Calculations on CdCl2-type NiI2 with rVV10 yield a volume per atom of 29.6 Å3/atom.